formula	symmetry	system	functional	remark	result
SnSi3Ge4	Pmm2	neutral Si vacancy (site 2 of 2), 32-atom cell	GGA-PBEsol	-	total spin moment per cell 0.000 μB; maximum site-projected spin moment 0.000 μB
ordered PtGe$_{0.5}$Si$_{0.5}$ (100) surface	Pmma	slab thickness = 7.5 Å	LDA	-	density of states within about 0.2 eV of the Fermi energy 0.292 states/eV per atom
Si7C	Cm	neutral C-on-Si antisite (site 3 of 7), 32-atom cell, C-rich	GGA-PBEsol	-	defect formation enthalpy ΔH$_f$ 2.48 eV
GaTe	R3m	free-standing 2D crystal, 3-layer	r2SCAN+D3(BJ)	-	energy of cleavage 0.26 J/m^2
HfTiSe2Te2	P2/m	Bi substituting for Se, 1 in 8	PBE+D3(BJ)	-	density of states within about 0.4 eV of the Fermi energy 0.456 states/eV per atom
PbCdTe$_2$ (10$\bar{1}$0) surface	R$\bar{3}$m	slab thickness = 7.8 Å	HSE06	-	valence band maximum below the vacuum level 5.34 eV
AuNi$_3$Sn$_4$	P2/m	-	GGA-PBEsol	-	avg. distance from Ni to its 8 NNs 2.605 Å
Rh	-	(0001)-oriented slab, ~11 Å thick, outermost Rh replaced by Co	GGA-PBEsol	-	mean distance to the closest neighbouring atom 2.539 Å; thickness t measured between outermost atomic centres 8.305 Å; substituent–host nearest-neighbor distance in the film 2.501 Å
Ga3AlN4	P3m1	(11-20) surface, 8.0 Å film	MACE-MPA-0 (machine-learned potential)	-	surface energy γ 1.69 J/m^2
ordered GeS$_{0.5}$Te$_{0.5}$	Cm	neutral Ge$_{\mathrm{Te}}$ center, biaxial ε$_∥$ = -2% in (100) ({0001} in hexagonal indices), 36 atoms/cell, μ$_i$ from the pure elements	GGA-PBE	doubtful: it includes the strain energy of another functional's geometry	defect formation enthalpy ΔH$_f$ 1.08 eV
LiCdPtSn	F-43m	neutral Pt vacancy, 32-atom cell	r²SCAN	-	density of states within about 0.4 eV of the Fermi energy 0.248 states/eV per atom
NbTi3O8	Cmmm	In substituting for Ti (site 1 of 2), 1 in 6	optB88-vdW	doubtful	density of states within about 0.4 eV of the Fermi energy 0.219 states/eV per atom